Simulation summary

1. Fe [Im-3m], in shear on (110) along [001], other stresses relaxed: GGA-PBEsol (remark: not checked against measurements; approximate; only a few wavevectors were tested) ideal strength (true stress, limited by elastic instability) 19.0 GPa, engineering shear strain at the onset of instability 22.6 %